DFT results

According to DFT (PBEsol), AlBIn2Sb4 (Cm, no. 8) has a minimum optical phonon frequency ω_min at the Γ point (imaginary modes negative) of 25.80 cm^-1.

According to DFT (LDA), the (001) face of Co3Fe2Pt4 (C2/m, no. 12) (22.5-Å-thick slab) has an E_vac − EF of 4.5 eV.

According to hybrid DFT (HSE06), cadmium at the silver position (Cd_Ag) (site 3 of 4) in Ag7Pd3 (P-1, no. 2) (site fraction 1/21) (remark: doubtful: it includes the strain energy of another functional's geometry) has a ΔE_sub of -0.7 eV.

At the HISS level, Au7PtTi (Imm2, no. 44) shows a calculated bandgap of 0.0 eV.

According to DFT (r2SCAN), tetragonal FeO6ReSr2 (remark: doubtful) has a mean density of states in a window of roughly ±0.2 eV centred on EF of 0.248 states/eV per atom, a spin polarisation near the Fermi level of -100 % and a maximum local spin moment of 3.851 μ_B.

At the hybrid DFT (HSE06) level, the (100) face of Mo3Nb2Ti (Cmm2, no. 35) (9.5-Å-thick slab) shows an E_vac − EF of 3.7 eV.

At the HSEsol+SOC level, the (100) surface of BaIrPdIn2 (P4/nmm) (4.7 Å film) (remark: doubtful: it includes the strain energy of another functional's geometry) shows a surface energy γ of 0.7 J m⁻².

At the SCAN+rVV10 level, the (001) face of NbPd6Pt2 (C2/m, no. 12) (11.8-Å-thick slab) (remark: doubtful: it includes the strain energy of another functional's geometry) shows a surface energy γ of 2.0 J m⁻².

At the DFT (r2SCAN) level, the (110) face of Ir2Sc3Zn (P4/mmm, no. 123) (6.7-Å-thick slab) shows a surface energy γ of 1.7 J m⁻².

According to DFT (PBEsol), the (001) face of orthorhombic AlO3Y (5.2-Å-thick slab) has a conduction band minimum below the vacuum level of 2.1 eV.

At the DFT (r2SCAN) level, Ga substituting for In in Sr2Pt4Zn3In (P-4m2) (1 in 4) shows a lattice parameter along the a axis of 4.302 Å, a lattice constant c of 10.82 Å, an average distance from the impurity site to the 4 nearest atoms of 2.517 Å and a ΔV_atom/V_atom of -0.964 %.

According to DFT (LDA), a neutral potassium vacancy defect (Vac_K) in InK2NaP2 (C2/c, no. 15) (24-site supercell) (remark: doubtful: the moment doesn't fit the electron count, so bands are partly filled on this k-mesh) has a total spin magnetic moment of the cell of 0.630 μ_B and a maximum local spin moment of 0.059 μ_B.

According to DFT (PBEsol), Fe2Ni3Pt5 (P4/mmm, no. 123) has a mean density of states in a window of roughly ±0.4 eV centred on EF of 1.252 states/eV per atom, a spin polarisation near the Fermi level of -28.21 % and a maximum local spin moment of 2.910 μ_B.

At the DFT (r2SCAN) level, W substituting for Sn in Cu2HgSnTe4 (I-42m) (1 in 4) shows a lattice parameter along the a axis of 6.245 Å, an average distance from the impurity site to the 4 nearest atoms of 2.628 Å and a ΔV_atom/V_atom of -1.321 %.

At the MVS level, AlFeMn (P4/nmm, no. 129) shows a magnetization M of 1.8 μB per atom.

According to PET-MAD-S 1.6 (machine-learned potential), In8PCAs6 (P1) (close pair) has a pair binding energy (negative = bound) of 0.221 eV.

According to DFT (r2SCAN), iridium at the cobalt position (Ir_Co) in CoRu3Si4Y2 (P-4m2, no. 115) (site fraction 1/4) has a lattice parameter along the a axis of 4.097 Å, a lattice constant c of 9.637 Å, an average distance from the impurity site to the 4 nearest atoms of 2.404 Å and a ΔV_atom/V_atom of 0.660 %.

According to BLYP, a neutral gallium vacancy defect (Vac_Ga) (site 1 of 4) in Ga4InP2Sb3 (R3m, no. 160) (30-atom simulation cell, with respect to the elemental phases) (remark: doubtful: it includes the strain energy of another functional's geometry) has a defect formation energy of 0.7 eV.

According to hybrid DFT (HSE06), chromium at the copper position (Cr_Cu) in L11 CuPt (site fraction 1/16) has a ΔE_sub of -0.2 eV.

According to PBEsol+D3(BJ), the (11-20) surface of In4P3As (P3m1) (4.2 Å film) has an ionisation energy of 5.4 eV.

According to DFT (PBEsol), the (110) face of Fe2Mn5Ni3 (P4/mmm, no. 123) (4.0-Å-thick slab) has a surface energy γ of 2.4 J m⁻².

According to DFT (PBEsol), the (110) face of AlFeMnW (F-43m, no. 216) (8.2-Å-thick slab) has a magnetization M of 0.4 μB per atom.

According to DFT (PBEsol), LaIrGe2Si (I4mm) has a minimum optical phonon frequency ω_min at the Γ point (imaginary modes negative) of 101.5 cm^-1.

According to hybrid DFT (HSE06), the (10-10) face of Cu4Ge2Mn3 (P-62m, no. 189) (6.0-Å-thick slab) has a mean density of states in a window of roughly ±0.2 eV centred on EF of 0.325 states/eV per atom, a spin polarisation near the Fermi level of -23.59 % and a maximum local spin moment of 4.303 μ_B.

At the DFT (PBEsol) level, a neutral Au vacancy in Pd5AuCu2 (I4/mmm) (32-atom cell, from the pure elements) shows a defect formation energy of 1.6 eV.

At the LMBJ level, AgIn2NaTe4 (I-42m, no. 121) shows a CBM effective mass of 0.17 m₀.

According to hybrid DFT (HSE06), the (010) surface of ZrPdGe (P21/m) (3.9 Å film) (remark: doubtful: this k-mesh is coarse for a metal) has a conduction band minimum below the vacuum level of 4.3 eV.

At the DFT (r2SCAN) level, Cl6KNaSn2 (R3, no. 146) shows a lattice parameter along the a axis of 7.694 Å and a lattice constant c of 18.90 Å.

According to MS-B86bl, As substituting for Si in Sc2SiS (Cmcm) (1 in 8) (remark: doubtful: it includes the strain energy of another functional's geometry) has a ΔE_sub of -0.4 eV.

At the DFT (PBEsol) level, manganese at the cobalt position (Mn_Co) in CoSi (P2_1/c, no. 14) (site fraction 1/16) shows a ΔE_sub of 0.7 eV.

According to PBEsol+U, the (10-10) face of F6GeK2Mn (R-3, no. 148) (7.0-Å-thick slab) has a magnetization M of 0.5 μB per atom.

At the rVV10 level, a neutral gallium vacancy defect (Vac_Ga) (site 1 of 4) in Ga4S3Te (P3m1, no. 156) (32-atom simulation cell, with respect to the elemental phases) shows a defect formation energy of 2.5 eV.